DFT results

According to r²SCAN, intermetallic Mn4GaAl5 [C2/m, No. 12] has a cell volume per atom of 15.1 Å³/atom. Experiment gives Co3Si (phase not stated) a band gap of 0 eV (metallic, no gap). At the r²SCAN level, the cobalt silicide Co3Si [Fm-3m, No. 225] shows a theoretical energy band gap of 0.00 eV. At the r²SCAN+rVV10 level, Ge4SiS6 [Cc] shows an occupation n_4s per Ge atom of 1.8, a germanium 4s band centre (filled states only, valence band top at zero) of -6.48 eV, an occupation n_4p per Ge atom of 1.9, an occupation n_3p per Si atom of 2.2, an occupation n_3p per S atom of 4.5 and a sulfur 3p band centre (filled states only, valence band top at zero) of -3.11 eV. At the r²SCAN+rVV10 level, Ba3As4O [P21/c, No. 14] shows a Bader volume averaged over Ba sites of 27.5 Å3, a Bader volume averaged over As sites of 31.6 Å3 and a Bader volume averaged over O sites of 17.3 Å3. At the HSE06 level, the francium chromium hydride Fr3CrH6 [Fm-3m, No. 225] shows a theoretical energy band gap of 4.11 eV. At the r²SCAN+rVV10 level, the rubidium cadmium rhodium bromide RbCdRhBr6 [P312, No. 149] shows a Bader volume averaged over Rb sites of 29.3 Å3, a Bader volume averaged over Cd sites of 17.1 Å3, a Bader volume averaged over Rh sites of 14.6 Å3 and a Bader volume averaged over Br sites of 36.5 Å3. According to r²SCAN+rVV10, BaOsO4Br [C2/m] has an EFG tensor eigenvalue Vzz for Ba of 4.52 ×10²¹ V/m², a quadrupole asymmetry parameter for barium of 0.81, a size of the Ba NMR quadrupolar coupling CQ of 25.8 MHz, a highest-frequency Ba NQR line of 14.3 MHz, an EFG tensor eigenvalue Vzz for Br of 13.9 ×10²¹ V/m² and a quadrupole asymmetry parameter for bromine of 0.01. At the r²SCAN level, the calcium gallium rhodium oxide Ca2GaRhO5 [Cmc21, No. 36] shows a shear modulus G of 58.3 GPa, a tensile modulus of 150 GPa, a Poisson's ratio σ of 0.29, a density of 5.24 g/cm³, a bulk modulus (K) of 101 GPa and an A^U of 1.3. At the r²SCAN level, the europium americium vanadium oxide EuAm3V4O16 [P-4m2, No. 115] shows a formation energy from the elements of -3.00 eV per atom. According to r²SCAN+rVV10, the mercury bismuth arsenide HgBiAs [R3m, No. 160] has an unscreened Drude plasma energy of 2.68 eV, a lowest plasmon excitation energy of 12.26 eV, an interband absorption edge of 0.38 eV, a fraction of incident sunlight absorbed by an opaque specimen of 50 %, a daylight transmittance of a 10 nm film of 14 % and a hyperbolic window width of 0.00 eV. At the r²SCAN level, intermetallic LaPt4In [F-43m, No. 216] shows a bulk modulus B of 162 GPa. According to r²SCAN, nitinol [P31m, No. 157] has a free-carrier plasma frequency of 2.39 eV, an rms band velocity at the Fermi level of 2.04 ×10⁵ m/s, a ρλ of 19.8 ×10⁻¹⁶ Ω m², an ωp,min of 2.06 eV, a largest principal plasma frequency of 2.95 eV and a ρλ along the most favorable axis of 12.8 ×10⁻¹⁶ Ω m². Measurements on Cu2MnSnS4 (I-42m) find a band gap of 1.59 eV (stannite, direct). According to HSE06, stannite-type copper manganese tin sulfide has a theoretical energy band gap of 1.34 eV. According to r²SCAN+rVV10, phosphorus oxybromide [Pnma, No. 62] has a density of states effective mass for electrons of 1.9 m_e, a CB effective density of states at 300 K of 6.4e+19 cm^-3, an energy of the next conduction band above the lowest one of 0.00 eV, a hole effective mass of 2.3 m_e, a hole density-of-states effective mass of 4.3 m_e and an effective density of states at the valence band edge at 300 K of 2.2e+20 cm^-3. According to r²SCAN, intermetallic Nb12IrIn3 [Pmmm, No. 47] has a ρλ figure of merit along the worst transport axis of 21.7 ×10⁻¹⁶ Ω m². At the r²SCAN level, intermetallic Mg4Pt2Au [R-3m, No. 166] shows a CIELAB lightness L* of 85, an a* of 2, a colour coordinate b* of 3 and a CIE 1976 a,b chroma of 4.